Q: What does DFT-r2SCAN give for the (102) face of Zn$_2$PCl [I$\bar{4}$2d, tetragonal]?
A: The surface energy σ is 0.51 J m⁻².